Computed values

one Cr adatom on O/TiN(111) (θ_O = 1 ML, O on the sites of the next N layer) / r2SCAN+rVV10 (remark: this method missed its lab check on metal adatoms; an idealized termination) / energy of adsorption from the free atom (negative for stable adsorption) -2.281 eV